Computed values

Task: estimate the hybrid DFT (HSE06) result for the (010) surface of Cs2Li3Br5 [C2/m] (4.3 Å film).
Answer: mean distance to the nearest neighbour 2.670 Å, distance between the film's outermost nuclei 4.383 Å and shortest distance between two atoms 2.421 Å

Q: What does DFT-PBEsol give for phosphorus substituting for arsenic in ordered LaAs0.5Sb0.5 [#166] (1/7 substitution) (remark: doubtful: the average over energy may be far from the value at the Fermi level itself, and can even change the other way)?
A: The density of states within about 0.4 eV of the Fermi level is 0.217 states/eV per atom.

Task: estimate the r2SCAN+rVV10 result for an ultrathin sheet of CrMnSe4.
Answer: density of states within about 0.4 eV of the Fermi level 0.348 states/eV per atom, spin polarisation near the Fermi level 57.70 % and largest spin moment on one atom 3.305 μB

Q: What does DFT (LDA) give for the (110) surface plane of Mn2RuSn [#216] (film thickness 8.6 Å) (remark: doubtful: it includes the strain energy of another functional's geometry)?
A: The surface energy is 2.3 J/m2.

Task: estimate the optB86b-vdW result for Ti3RhZn2 [P4mm].
Answer: density of states within about 0.4 eV of the Fermi level 0.799 states/eV per atom

Q: What does DFT-PBEsol give for Sc3AlSe4Te2 [C2]?
A: The volume is 25 Å³/atom.

Q: What does DFT-PBEsol give for Pt2Co4NiAl7 [#6]?
A: The volume is 12 Å³/atom.

Q: What does MN15-L give for a neutral vacancy on the scandium sublattice in Sc2NbB6 [#191] (27 atoms per supercell)?
A: The density of states within about 0.4 eV of the Fermi level is 0.185 states/eV per atom.

Q: What does DFT (LDA) give for a neutral tin-on-germanium antisite defect in GeSi2C2Sn [#186] (vs. pure elements, 36 atoms/cell) (remark: doubtful: it includes the strain energy of another functional's geometry)?
A: The defect formation energy is 1.4 eV.

Task: estimate the AM05 result for barium substituting for strontium in SrTiVO5 [#15] (1/4 substitution) (remark: doubtful: it includes the strain energy of another functional's geometry).
Answer: substitution energy 0.2 eV

Task: estimate the hybrid DFT (HSE06) result for a neutral vacancy on the magnesium sublattice (site 2 of 2) in Mg4Ta3TiN8 [#166] (vs. pure elements, 32 atoms/cell) (remark: doubtful: it includes the strain energy of another functional's geometry).
Answer: defect formation energy 2.0 eV

Q: What does DFT (r2SCAN) give for HfNbTi2C4 [P-1]?
A: The density of states within about 0.4 eV of the Fermi level is 0.221 states/eV per atom.

Task: estimate the DFT (r2SCAN) result for antimony substituting for arsenic in Pt5NiAs [#47] (1/4 substitution) (remark: doubtful: it includes the strain energy of another functional's geometry).
Answer: substitution energy -0.2 eV

Q: What does MS1 give for a (11-20) film of SrMgZn2Ge2 (about 9 Å thick (on the ordered crystal's own axes), with Cd for the outermost Zn) (remark: doubtful)?
A: The work function is 3.4 eV.

Q: What does HSE12s give for the (110) surface plane of KHfO3 [#15] (film thickness 7.7 Å)?
A: The ionization energy is 5.6 eV.

Q: What does TM give for scandium substituting for yttrium in Y4PdGa12 [#229] (12.5% Sc substitution) (remark: doubtful)?
A: The density of states within about 0.4 eV of the Fermi level is 0.258 states/eV per atom.